tetragonal NbCo2B2 (space group I4/mmm, tetragonal) by PET-OMat-S (machine-learned potential) → elastic constant C44 182.8 GPa, Poisson's ratio (Hill average) 0.259, longitudinal speed of sound in a polycrystal 7.744 km/s, transverse speed of sound in a polycrystal 4.418 km/s, elastic Debye temperature 685.0 K
cubic Mn2CoIn (space group F-43m, cubic), biaxially strained by -1.5% in the (111) plane by DFT (r2SCAN) (remark: not the ground state; without LO-TO splitting) → highest zone-center phonon frequency 261 cm⁻¹
cubic NaLi3TiS4 (space group P-43m, cubic) by TASK → hole mass (harmonic mean over directions) 1.998 m_e
tetragonal Mg5S4Te (space group I-4m2, tetragonal) by DFT-LDA → elastic Debye temperature 290.3 K
monoclinic InGa3P2As2 (space group Cm, monoclinic) by DFT (PBEsol) → volume 22.6 Å³ per atom
tetragonal BaAgSi3 (space group I4mm, tetragonal) by WC → density of states within about 0.2 eV of the Fermi level 0.237 states/eV per atom
rhombohedral Nb2CrMo3 (space group R-3m, rhombohedral) by hybrid DFT (HSE06) → bulk modulus 245 GPa
tetragonal CaScTaIr2 (space group I-4m2, tetragonal) by PET-MAD-S 1.6 (machine-learned potential) → volume 21.0 Å³ per atom
monoclinic Ca3Cd2As4 (space group C2/m, monoclinic) by DFT (r2SCAN) → density of states within about 0.2 eV of the Fermi level 0.085 states/eV per atom
orthorhombic ScAlN2 (space group Amm2, orthorhombic) by hybrid DFT (HSE06) → formation energy -1.58 eV per atom
tetragonal BeMgCd2Te4 (space group P-42m, tetragonal) by DFT (PBEsol) → mean electronic relative permittivity 7.686, long-wavelength refractive index (mean over directions) 2.772, birefringence (extraordinary less ordinary index) 0.018
rhombohedral Al4P3As (space group R-3m, rhombohedral) by PET-OMAD-S (machine-learned potential) → formation energy -0.34 eV per atom
tetragonal Cs4TlICl4 (space group I4/m, tetragonal) by PET-OMat-S (machine-learned potential) → formation energy -1.83 eV per atom
rock-salt gallium monotelluride, (001) biaxial strain, ε∥ = +2.25%, ε⊥ = 0 by DFT-LDA → density of states within about 0.2 eV of the Fermi level 0.417 states/eV per atom, mean Fermi velocity 10.95 10⁵ m/s, energy relative to the unstrained cell 9.889 meV/atom, mean in-plane stress, positive in tension 2.757 GPa
ZrTaV4 (space group F-43m) by AM05 → density of states within about 0.2 eV of the Fermi level 1.729 states/eV per atom
monoclinic SbAsTe3 (space group Cm, monoclinic) by rVV10 (remark: doubtful: the gap is so narrow that the bands may be inverted) → hole mass (harmonic mean over directions) 0.215 m_e